First-principles data

compound  system  theory  W–F Wiberg bond index  W–oxo bond order (Wiberg)  Wiberg index W_W–OH
aqueous [WOF(OH)3]⁻ ion  distorted trigonal bipyramidal, doublet  ωB97M-V/SMD//B3LYP-D4 with no outer waters  0.53  1.67  0.70